Within HSE, AgCaAs (P6₃mc) is found to have a calculated E_g^dir of 0.511 eV.